DFT results

According to optB86b-vdW, a 5-layer stack of BN in Ab Ca Bc Cb Bc stacking (stacking listed bottom to top, anions in uppercase) (remark: not checked against measurements) has an atom-averaged electrostatic potential of layer 2 minus that of layer 1 (counting from the bottom) of -117.8 mV, an atom-averaged electrostatic potential of layer 3 minus that of layer 2 (counting from the bottom) of -141.3 mV, an atom-averaged electrostatic potential of layer 4 minus that of layer 3 (counting from the bottom) of -3.3 mV and an atom-averaged electrostatic potential of layer 5 minus that of layer 4 (counting from the bottom) of -23.8 mV.
At the CCSD(T)//ωB97X-D3(BJ) level, gaseous TiF(OH)2 (name: fluorodihydroxotitanium) (remark: not checked against measurements) shows an adiabatic ionization energy of 7.97 eV and a VEA of 0.30 eV.